Calculated properties

We ran DFT-PBEsol on Nb3TiO8 (Cmmm) and found that its formation energy is -2.72 eV per atom. We ran RPBE on cubic barium stannate (Pm$\bar{3}$m, cubic) (remark: doubtful: it includes the strain energy of another functional's geometry) and found that its formation energy is -1.94 eV per atom. When cubic lanthana is calculated with DFT-PBE, the formation energy is -3.47 eV per atom. Measurements on La2O3 (A-type hexagonal, P-3m1) find a formation enthalpy of -1793.7 kJ/mol. We ran MACE-MPA-0 (machine-learned potential) on TaCrP$_2$ (P3m1, trigonal) and found that its formation energy is -0.02 eV per atom. When ZnSiSb2 (R3m) is calculated with DFT-PBEsol, the formation energy is 0.13 eV per atom. We ran MACE-MPA-0 (machine-learned potential) on TaAg (Cmmm, orthorhombic) and found that its formation energy is 0.36 eV per atom. When Pt$_4$SiGe$_3$ (Pm, monoclinic) is calculated with DFT-PBEsol, the formation energy is -0.56 eV per atom. When Ti$_3$Zn (Pmm2, orthorhombic) is calculated with revTPSS (remark: doubtful: it includes the strain energy of another functional's geometry), the formation energy is -0.03 eV per atom. We ran MACE-MPA-0+D3(BJ) (machine-learned potential) on AgInSTe (C2, monoclinic) (C2 order) and found that its formation energy is -0.31 eV per atom. When AuMnS$_2$ (R$\bar{3}$m, rhombohedral) is calculated with DFT-PBEsol, the formation energy is -0.47 eV per atom. When cubic zirconium dioxide is calculated with DFT-r2SCAN (remark: doubtful: it includes the strain energy of another functional's geometry), the formation energy is -3.75 eV per atom. In experiments on ZrO2 (phase not stated), the formation enthalpy is -1098.2 kJ/mol. We ran DFT-PBE on fluorite-type nickel disilicide and found that its formation energy is -0.34 eV per atom. When it is measured, the formation enthalpy is -86.5 kJ/mol (298 K). When HfZr$_2$O$_6$ (P$\bar{3}$m1, trigonal) is calculated with DFT-r2SCAN, the formation energy is -3.70 eV per atom. When ZrFe$_6$Ge$_6$ (P6/mmm, hexagonal) (spins ferromagnetic) is calculated with DFT (LDA) (remark: doubtful: it includes the strain energy of another functional's geometry), the formation energy is -0.31 eV per atom. We ran TPSS on LaYIn2O6 (P4/mmm) (remark: doubtful: it includes the strain energy of another functional's geometry) and found that its formation energy is -2.13 eV per atom. When Sc$_4$FeAu$_9$Si$_7$ (P$\bar{6}$, hexagonal) is calculated with DFT-PBE, the formation energy is -0.34 eV per atom. When WVS2Se2 (P3m1) is calculated with PBE+D3(BJ), the formation energy is -0.80 eV per atom. We ran SevenNet-0 (machine-learned potential) on Sn$_5$ZnO$_6$ (Pmm2, orthorhombic) (remark: doubtful: it includes the strain energy of another functional's geometry) and found that its formation energy is -1.27 eV per atom. When In$_3$Te$_4$ (Fd$\bar{3}$m, cubic) is calculated with PBE+D3(BJ) (remark: doubtful: it includes the strain energy of another functional's geometry), the formation energy is -0.19 eV per atom. We ran DFT-PBE on Nd$_3$Fe$_3$Si$_8$ (Immm, orthorhombic) and found that its formation energy is -0.44 eV per atom. We ran DFT-PBE on Ti$_3$Ta$_3$Al$_2$C$_4$ (P$\bar{3}$m1, trigonal) (remark: doubtful: it includes the strain energy of another functional's geometry) and found that its formation energy is -0.78 eV per atom. We ran DFT (LDA) on GeAs2S2Te2 (R3m) and found that its formation energy is -0.04 eV per atom. When CsCoCl$_3$ (cesium cobalt trichloride) (R$\bar{3}$m, rhombohedral) is calculated with MACE-MPA-0 (machine-learned potential) (remark: not the ground state), the formation energy is -1.26 eV per atom. We ran SevenNet-l3i5 (machine-learned potential) on Ga2PSb (P-4m2) and found that its formation energy is -0.23 eV per atom. When WTaCSi (R3m, rhombohedral) is calculated with DFT-PBEsol (remark: doubtful: it includes the strain energy of another functional's geometry), the formation energy is -0.19 eV per atom. When Co11Pd3 (P3m1) is calculated with MACE-MPA-0 (machine-learned potential), the formation energy is 0.07 eV per atom. When Ba2SrTi3O9 (P-3m1) is calculated with MACE-MPA-0 (machine-learned potential), the formation energy is -3.24 eV per atom. When PdTe (palladium monotelluride) (R$\bar{3}$m, rhombohedral) is calculated with rev-vdW-DF2, the formation energy is -0.28 eV per atom. Measurements on PdTe (kotulskite, P63/mmc) find a formation enthalpy of -37.7 kJ/mol (298.15 K). When Pb5Se4Te (I-4m2) is calculated with DFT-PBEsol, the formation energy is -0.24 eV per atom. We ran DFT-r2SCAN on CdZnGe2O6 (R3) and found that its formation energy is -1.71 eV per atom. When Eu$_4$Ag$_3$InAs$_4$ (P$\bar{6}$m2, hexagonal) is calculated with MACE-MPA-0 (machine-learned potential), the formation energy is -0.71 eV per atom. When FeNi (Pm$\bar{3}$m, cubic) is calculated with vdW-DF-cx, the formation energy is 0.10 eV per atom.